Computed values

[optB88-vdW//rev-vdW-DF2] CHCCCHCCO(a) → CHCCCHC(a) + CO(a) on the iridium (100) surface (remark: the same calculation in rev-vdW-DF2 missed its lab check): activation energy from the adsorbed reactant = 0.56 eV
[PBE0-D3(BJ) on r2SCAN+rVV10 geometries] Al3O3N with an amorphous structure, reaction Al-O + H2 → Al-H + H-O of one molecule with one Al-O bond, at one 1.78 Å bond picked for a low product, with the attacked Al bonded to 4 O and 1 N, and the leaving O to 3 Al at angles of 131° and 134° to the bond (remark: not checked against measurements; a learned potential made the glass; the search is unsure in glasses with a metal): ΔE(free molecule + empty glass → pre-reaction complex) = 0.60 eV
[HSE06 ΔSCF on r2SCAN+rVV10 geometries] amorphous HfO2 with 6.7 OH per nm², Cl atom (in Cl3Ge; bonded to Ge; one of 3 alike) of reacted GeCl4 (split into Cl3Ge (on O) and Cl (on Hf)), coverage 0.84 per nm² (remark: not checked against measurements; one small patch, and a learned potential made the glass; other products may be lower): Cl 2p3/2 BE shift (reference: Cl attached to Ge in GeCl4 vapor) = -1.79 eV
[harmonic transition-state theory on r2SCAN+rVV10//rev-vdW-DF2] CH2NH2* → CH2* + NH2* on Co/Si-terminated CoSi2(110) (remark: the same calculation in rev-vdW-DF2 missed its lab check on barriers): log10 kf(200 °C) in s⁻¹ = 3.2, log10 kf(300 °C) in s⁻¹ = 5.0, log10 kf(400 °C) in s⁻¹ = 6.3, log10 of the reverse reaction rate per site in s⁻¹ at unit coverages and 300 °C = -4.6
[r2SCAN + Landauer transport] Ti at the Σ3 (112)[1-10] symmetric tilt grain boundary in fcc Rh, substituting for Rh, 2.83 solute atoms per nm² (remark: this method missed its lab check on pure metals' clean boundaries; may not be converged): ΔRA relative to the clean boundary = 0.089 fΩ m², ASR (area-specific resistance) = 0.456 fΩ m², mean electron reflection probability = 51.3 %, Landauer G/A = 1.125 ×10¹⁵ S/m²
[r2SCAN+rVV10] wurtzite AlN co-doped with Mg (8.33% of cation sites) and Hf (8.33% of cation sites), (0001) film at -2% biaxial strain, one quasi-random Al40Mg4Hf4N48 cell, uniform polarization reversal through the layered hexagonal structure (remark: this method missed its lab check; real films switch at far lower fields): forward intrinsic coercive field (maximum-slope estimate from the switching path) = 38.7 MV/cm, intrinsic coercive field from the maximum slope of the switching path, backward = 37.9 MV/cm
[r2SCAN+rVV10] Co/β-Si3N4(0001) (single adatom, clean surface) (remark: the surface is metastable, as it has a lower form): minimum adatom–N distance at the TS of the lowest-barrier hop = 1.88 angstrom, adatom z coordinate at the saddle point of the easiest hop, with the clean surface's topmost atom at z = 0 = 0.84 angstrom, Bader partial charge at the lowest-barrier hop's transition state = 0.52 e, magnitude of the adatom's Hirshfeld magnetic moment (spin only) at the easiest hop's transition state = 2.36 Bohr magnetons
[RPBE//rev-vdW-DF2] the reaction Cu(CF2C(O)CHC(CF3)O)(cod)* → Cu(cod)* + CF2C(O)CHC(CF3)O* on Al/Cu-terminated η2-CuAl(001) (axes b < c < a), cod: 1,5-cyclooctadiene (remark: the top lies below the separated reactants or products): activation energy from the adsorbed reactant = -0.12 eV
[ωB97M-V/C-PCM//B3LYP-D4] Si nitride Si-N scission by NH3 (Si(NH2)3-NH2 cluster, aqueous phase), 3 further explicit waters, etchant at 1 mol/L, associative path (remark: this method missed its lab check): G(reactant complex) − G(separated reactants) at 25 °C = 26.9 kJ/mol, relative Gibbs energy of TS1 (Si-N formation, 25 °C, separated reactants taken as zero) = 66.6 kJ/mol, free-energy difference at 25 °C (first intermediate, an adduct, minus separated reactants) = 68.0 kJ/mol, G(TS2) − G(separated reactants) for H transfer at 25 °C = 86.4 kJ/mol, ΔG(IM2) relative to isolated reactants (adduct, T = 25 °C) = 76.3 kJ/mol, free energy of the H-transfer transition state TS3 relative to the isolated reactants at 25 °C = 87.5 kJ/mol
[r2SCAN+rVV10] Sn₁ on bare wurtzite ZnO(10-10) (remark: the adatom is metastable, as it's lower once it enters or rearranges the surface): shortest distance to an O atom at the most stable adsorption site = 2.13 angstrom, adatom height at the lowest-energy site, relative to the outermost atom of the clean surface = 1.66 angstrom, Bader charge at the lowest-energy site = 0.84 e, abs(μ_spin) on the adatom (Hirshfeld, lowest site) = 0.00 Bohr magnetons
[RPBE//rev-vdW-DF2] NO adsorbed on Ru(0001) precovered with 3.1 Me-amd per nm², 1.59 nm² cell, Me-amd: N,N'-dimethylacetamidinate (remark: the same calculation in rev-vdW-DF2 missed its lab check on clean surfaces; the layer rearranges into a higher form than its reference, and a lower one may exist; the clean surface's cell may differ in width): coverage-induced change in adsorption energy from the clean surface (positive if weaker) = 0.39 eV
[r2SCAN+rVV10] La/Nb co-substituted Pca2₁ HfO2 (La on 6.25% of cation sites, Nb on 6.25% of cation sites), clamped to the polar phase's (001) plane at 0% biaxial strain, in its own lowest orientation, one quasi-random Hf28La2Nb2O64 cell (remark: not checked against measurements): smallest of the three pseudocubic lattice parameters = 5.058 angstrom, intermediate edge length of the pseudocubic cell = 5.081 angstrom, longest pseudocubic lattice parameter = 5.257 angstrom